Calculated properties

LaCuO2 (P63/mmc), Lu substituting for La, 1 in 8; r2SCAN; energy of substitution 0.17 eV
SrMgPt2Zn (I-4m2), neutral Zn-on-Pt antisite, 25-atom cell, from the pure elements; PBEsol; E_form 1.21 eV
Pd3CuGa2 (Ibam), (010) surface, 6.6 Å film; PBEsol; specific surface energy 1.22 J m⁻²
MgZnGa (P-6m2); HSE06; theoretical VBM–CBM gap 0.00 eV
orthorhombic Mg2InPN4 (Pmn21, No. 31); PBEsol+D3; theoretical largest spacing between adjacent energy levels near the Fermi level 1.855 eV; theoretical energy gap between occupied and unoccupied states 1.855 eV
Mo3S4 (R-3), V substituting for Mo, 1 in 12; r2SCAN+rVV10 (remark: doubtful: the moment doesn't fit the electron count, so bands are partly filled on this k-mesh); total magnetization of the cell 1.286 μ_B; maximum spin magnetic moment on a single atom 1.086 μ_B
rhombohedral MgScAu4Al2 (R-3m, No. 166); r2SCAN; length of lattice vector a 4.557 Å; lattice parameter c 22.87 Å
monoclinic CoCu5Al4 (C2/m, No. 12); PBEsol; speed of sound (longitudinal, polycrystalline) 6.010 km/s; S-wave velocity of the polycrystalline material 3.280 km/s; elastic Debye temperature θ_D 461.7 K
monoclinic Ge8SSe5Te2 (Pm, No. 6); r2SCAN+rVV10; length of lattice vector a 9.124 Å; b lattice parameter 3.870 Å; lattice parameter c 12.02 Å
tetragonal Sr2Pd5P2 (P4/mmm, No. 123), neutral Sr-site vacancy (VSr) (16-fold site), 36-atom cell, chemical potentials of the pure elements; PET-OMat-S (machine-learned potential); E_form 2.98 eV
hexagonal ScCoGe (P-62m, No. 189); r2SCAN; E_form -0.64 eV/atom
orthorhombic Ca3SiO (Imma, No. 74), Ir replacing Ca (IrCa) (10-fold site), substituted fraction x = 1/18; PET-OMat-S (machine-learned potential); energy of substitution 3.56 eV
orthorhombic CeCoSi2 (Cmcm, No. 63), Al replacing Si (AlSi) (3-fold site), substituted fraction x = 1/16; r2SCAN (remark: doubtful: two programs disagree under PBEsol); DOS near E_F (about ±0.4 eV) 1.227 states/eV per atom
orthorhombic K2HfH2F4 (Amm2, No. 38); r2SCAN (remark: doubtful); m_h* (harmonic average over directions) 3.046 m_0
kermesite (Sb2OS2) (P-1), sheet, 1 layer; HSE06+D3(BJ) (remark: doubtful: it includes the strain energy of another functional's geometry); E_form -0.54 eV/atom
Ta3NbN5 (Cm); MS1 (remark: doubtful: it includes the strain energy of another functional's geometry); energy relative to the composition-weighted average of Ta4N5 and Nb4N5 in their I4/m forms -8.238 meV atom⁻¹